compound & symmetry & case & functional & outward relaxation of surface Sc atoms relative to the slab center [Å] \\
\hline
Pd₂RhSc₈ & C2/m, No. 12 & (100) facet, Sc termination above Pd, Sc and Sc & r2SCAN & 0.02 \\